DFT results

When the Mo_Zr defect in Sc2ZrN3 (P-3m1) (1/4 substitution) is calculated with PBEsol+DMFT, the largest paramagnetic-state d-shell local moment at long times is 0.499 μB and the maximum short-time (τ = 0) d-shell moment is 1.757 μB.
When the H_i[0] defect in Ca2MnGe2 (C2/m) (30-atom simulation cell) is calculated with PBEsol+DMFT, the largest paramagnetic-state d-shell local moment at long times is 3.160 μB and the maximum short-time (τ = 0) d-shell moment is 3.380 μB.
We ran PBEsol+DMFT on a (101) film of VCu2 (about 10 Å thick ({331} on the underlying cubic axes), with Ag for the outermost Cu) and found that its largest paramagnetic-state d-shell local moment at long times is 1.117 μB, its maximum short-time (τ = 0) d-shell moment is 2.278 μB and its quasiparticle mass enhancement is 1.636.
We ran PBEsol+DMFT on the Rh_Co defect in Zr4CoP (P4/mcc) (1/4 substitution) and found that its largest paramagnetic-state d-shell local moment at long times is 0.141 μB and its maximum short-time (τ = 0) d-shell moment is 1.456 μB.
When the Pb_Fe defect (4-fold site) in Fe5B2Si (Fmmm) (1/20 substitution) is calculated with PBEsol+DMFT, the largest paramagnetic-state d-shell local moment at long times is 1.131 μB and the maximum short-time (τ = 0) d-shell moment is 2.001 μB.
We ran PBEsol+DMFT on Fe substituting for Be in BeTe (F-43m) (1 in 16) and found that its largest paramagnetic-state d-shell local moment at long times is 3.831 μB and its maximum short-time (τ = 0) d-shell moment is 3.860 μB.
When the (100) surface plane of YTi2Ga2 (I4/mmm) (thickness t = 8.0 Å) is calculated with PBEsol+DMFT, the largest paramagnetic-state d-shell local moment at long times is 0.935 μB, the maximum short-time (τ = 0) d-shell moment is 1.867 μB and the quasiparticle mass enhancement is 1.572.
We ran PBEsol+DMFT on Mg6Ni2Ag (C2/m) and found that its largest paramagnetic-state d-shell local moment at long times is 0.056 μB, its maximum short-time (τ = 0) d-shell moment is 0.848 μB and its quasiparticle mass enhancement is 1.125.
We ran PBEsol+DMFT on the (010) surface plane of Zr2CoS4 (Cm) (thickness t = 7.2 Å) and found that its largest paramagnetic-state d-shell local moment at long times is 1.711 μB and its maximum short-time (τ = 0) d-shell moment is 1.882 μB.
When V3CrRu4 (Im-3m) is calculated with PBEsol+DMFT, the largest paramagnetic-state d-shell local moment at long times is 2.515 μB and the maximum short-time (τ = 0) d-shell moment is 3.045 μB.
When the (10-10) surface of NiCu5 (P-3m1) (6.5 Å film) is calculated with PBEsol+DMFT, the largest paramagnetic-state d-shell local moment at long times is 0.357 μB, the maximum short-time (τ = 0) d-shell moment is 0.999 μB and the quasiparticle mass enhancement is 1.687.
When tetragonal perovskite potassium manganese trifluoride (I4/mcm) is calculated with PBEsol+DMFT (remark: not the ground state), the largest paramagnetic-state d-shell local moment at long times is 4.911 μB and the maximum short-time (τ = 0) d-shell moment is 4.920 μB.
We ran PBEsol+DMFT on RhZn2Al6 (P-62m) and found that its largest paramagnetic-state d-shell local moment at long times is 0.040 μB, its maximum short-time (τ = 0) d-shell moment is 1.099 μB and its quasiparticle mass enhancement is 1.012.
When the I_Te[0] defect (next to 1 Cr and 2 Te) in CrTe2I (C2/m) (24-atom simulation cell) is calculated with PBEsol+DMFT, the largest paramagnetic-state d-shell local moment at long times is 3.524 μB and the maximum short-time (τ = 0) d-shell moment is 3.720 μB.
We ran PBEsol+DMFT on SrRuPb2O6 (P21/c) and found that its largest paramagnetic-state d-shell local moment at long times is 1.430 μB and its maximum short-time (τ = 0) d-shell moment is 2.095 μB.
When Mn3Ir2Pt10Ga (P4mm) (middle one of the dopant pairs) is calculated with PBEsol+DMFT, the largest paramagnetic-state d-shell local moment at long times is 3.940 μB and the maximum short-time (τ = 0) d-shell moment is 4.049 μB.
We ran PBEsol+DMFT on the Ir_Fe[0] defect in WFeIr6 (P4/mmm) (32-atom simulation cell) and found that its largest paramagnetic-state d-shell local moment at long times is 2.531 μB and its maximum short-time (τ = 0) d-shell moment is 2.782 μB.
When Co5Pd (P-3m1) is calculated with PBEsol+DMFT, the largest paramagnetic-state d-shell local moment at long times is 1.159 μB, the maximum short-time (τ = 0) d-shell moment is 1.744 μB and the quasiparticle mass enhancement is 2.742.
When the Zn_In defect in Cu2InMnSe4 (I-42m) (1/4 substitution) is calculated with PBEsol+DMFT, the largest paramagnetic-state d-shell local moment at long times is 4.191 μB and the maximum short-time (τ = 0) d-shell moment is 4.274 μB.
We ran PBEsol+DMFT on Ti4CoPd (P4/mmm) and found that its largest paramagnetic-state d-shell local moment at long times is 0.366 μB and its maximum short-time (τ = 0) d-shell moment is 1.670 μB.
When the V_Sn[0] defect in Ni2SnSb (P-6m2) (32-atom simulation cell) is calculated with PBEsol+DMFT, the largest paramagnetic-state d-shell local moment at long times is 0.072 μB and the maximum short-time (τ = 0) d-shell moment is 0.975 μB.
When RhNi3Se8 (P-3m1) is calculated with PBEsol+DMFT, the largest paramagnetic-state d-shell local moment at long times is 0.068 μB, the maximum short-time (τ = 0) d-shell moment is 1.207 μB and the quasiparticle mass enhancement is 1.115.
We ran PBEsol+DMFT on a vanadium-on-Ta substitution in TaPt2Se6 (P-3m1) (1/4 substitution) and found that its largest paramagnetic-state d-shell local moment at long times is 2.654 μB and its maximum short-time (τ = 0) d-shell moment is 2.901 μB.
We ran PBEsol+DMFT on the (110) surface plane of Zr4TiZn (P4/mmm) (thickness t = 4.4 Å) and found that its largest paramagnetic-state d-shell local moment at long times is 0.188 μB, its maximum short-time (τ = 0) d-shell moment is 1.670 μB and its quasiparticle mass enhancement is 1.041.